Calculated properties

RuCp2 adsorbed on amorphous Si3N4 with 4.3 F and 4.3 NH per nm² (coverage 0.86 per nm², intact) was studied in r2SCAN+rVV10 (remark: one small patch, and a learned potential made the glass; the surface is metastable, as it has a lower form), where its shortest nonbonded Ru···H distance between adsorbate Ru and surface H equals 2.76 Å.